Crystal & Case & Functional & Remark & Net s spin on the atom (in its PAW sphere) [electrons] & Net p spin on the atom (in its PAW sphere) [electrons] & Net d spin on the atom (in its PAW sphere) [electrons] \\
\hline
a-InGaZnO$_4$ model prepared by cooling at 3 K/ps & In atom (neighbours O at 2.11, 2.14, 2.14, 2.20 and 2.22 Å; nearest metal Zn at 2.99 Å; 5.42 Å from the defect) at an O vacancy (charge +1; the missing O was bonded to 1 In, 1 Ga and 2 Zn; nearest metals Zn at 1.9 Å, Ga at 2.0 Å, In at 2.5 Å, Zn at 2.9 Å and Ga at 3.7 Å) & HSE06 on r2SCAN geometries & a learned potential made the glass; this form is never the stable one in HSE06 & 0.003 & 0.001 & 0.001 \\
amorphous In-Ga-O with In:Ga = 1:2 & In atom (neighbours O at 2.04, 2.09, 2.17, 2.17 and 2.25 Å; nearest metal Ga at 3.14 Å; 4.07 Å from the defect) at interstitial H (charge 0; as H on metal; nearest metals Ga at 2.0 Å, Ga at 2.7 Å, Ga at 2.8 Å, Ga at 3.0 Å and Ga at 3.1 Å) & HSE06 on r2SCAN geometries & a learned potential made the glass; this form is never the stable one in HSE06 & 0.002 & 0.001 & 0.001 \\